First-principles data

Pt2SSe2Te [Pm], neutral Se vacancy (site 4 of 4), 24-atom cell, from the pure elements by PET-MAD-S 1.6 (machine-learned potential) (remark: doubtful: it includes the strain energy of another functional's geometry) → formation energy 2.27 eV
MgMoO4 [Cmcm], neutral missing magnesium atom, 36-atom cell, from the pure elements by HSE06 → formation energy 10.49 eV
Pd2V3 [I4/mmm], neutral carbon in an interstitial position, 25-atom cell, from the pure elements by LDA (remark: doubtful: it includes the strain energy of another functional's geometry) → formation energy -0.60 eV
LaPt3Sn [P4mm], neutral missing lanthanum atom, 30-atom cell, from the pure elements by r2SCAN → formation energy 4.71 eV